Calculated properties

crystal	symmetry	method	theoretical band gap [eV]
Cd3ZnSe4	P-43m	HSE06 hybrid DFT	1.73